Q: What does r2SCAN on HSE06 geometries give for W_Hf in HfO2 [Pca21] (charge 0, spin 1, about C1 symmetry, nucleus: O with 1 W at 2.09 Å and 3 Hf at 2.13 to 2.25 Å, 2.09 Å from the atom with the most spin) (remark: the electron may be partly the host's own)?
A: The ¹⁷O quadrupole coupling constant is -2.68 MHz and the N↑ − N↓ in the atom's Voronoi cell is 0.060 electrons.

Q: What does r2SCAN+rVV10 give for the etch step (*O)2SiF2 + HF(g) + MeOH(g) → (*O)SiF3 + *OH + CH3OH(g) (HF breaking the Si-O back bond, with MeOH as the proton's relay) on geminal-silanol-terminated α-quartz SiO2(0001) (9.7 OH nm⁻²) (1.44 nm² surface cell)?
A: The final-state length of the newly formed Si–F bond is 1.58 Å and the final-state length of the newly formed O–H bond is 0.97 Å.

Q: What does rev-vdW-DF2 give for SiI4 on the mixed cobalt/silicon-terminated CoSi2 (110) surface (remark: this method missed its lab check)?
A: The ΔE_ads (negative for stable adsorption) is -1.26 eV and the ΔE_form with HI, SiH4 and H2 gases as the energy reference is -3.93 eV.

Task: estimate the PBEsol result for Ho-substituted Pbca ZrO2 (antipolar orthorhombic), Ho/(all cations) = 12.5%, compensating O vacancy site fraction = 3.12% (fully relaxed Zr28Ho4O62 supercell, one special quasi-random structure) (remark: not checked against measurements; a more distorted form of the stress-free polar phase is lower).
Answer: energy above the polar orthorhombic phase (Pca2_1) -14.8 meV per formula unit

Q: What does r2SCAN on r2SCAN+rVV10 geometries give for a Cl atom (in Cl3Hf; bonded to Hf, and to 2 W of the surface) of the adsorbed product of the step HfCl4 → HfCl3* + Cl* on p(2×1)-O/W(110) (0.5 ML, threefold hollow) (adsorbed at a surface density of 0.88 × 10¹⁴ per cm²) (remark: the product may have lower forms)?
A: The Bader charge on Cl in the ground state is -0.63 e, the Bader charge on core-ionised Cl, counting the hole's positive charge is -0.04 e and the ΔN_Bader of the adsorbate (core-hole state minus ground state, overestimates charge transfer) is 0.54.

Q: What does transition-state theory with Eckart tunneling on CCSD(T)//ωB97X-D3(BJ) give for the gas-phase ligand-exchange reaction InCl3 + SiF4 → InCl2F + SiClF3 (remark: not checked against measurements; part of the path wasn't followed, so the barrier may be higher; its basis overbinds saddles with such heavy atoms, so the barrier is probably too low)?
A: The log10 rate constant (cm3 molecule-1 s-1, 100 °C, high-P limit) is -24.7, the log10 rate constant (cm3 molecule-1 s-1, 200 °C, high-P limit) is -21.9, the log10 rate constant (cm3 molecule-1 s-1, 300 °C, high-P limit) is -20.5 and the log10 rate constant (cm3 molecule-1 s-1, 400 °C, high-P limit) is -19.5.

Task: estimate the HSE06 result for the (V_O + H) complex near the SiO2/Si0.75Ge0.25(001) interface with Si0.75Ge0.25 coherently strained to Si (distance from interface 1 into the amorphous SiO2: 0.4 Å) (remark: one site in one model; its depth differs with its charge; this method missed its lab check).
Answer: isotropic HFCC (29Si) of the atom with the largest spin population, charge state 0 -502.4 MHz

Task: estimate the r²SCAN result for an In atom (bonded to 5 O and 1 H; to 6 O without the defect; 2.29 Å from the defect) at interstitial H (charge -1; as H on metal; nearest metals In at 1.8 Å, In at 2.3 Å, In at 2.7 Å, In at 3.0 Å and Ga at 3.2 Å) in amorphous In-Ga-Zn oxide (In:Ga:Zn = 3:1:1) (remark: such values missed their lab check, which had only other elements; a learned potential made the glass; usually not the lowest form at this charge).
Answer: C_Q(¹¹⁵In) 267 MHz and ηQ 0.82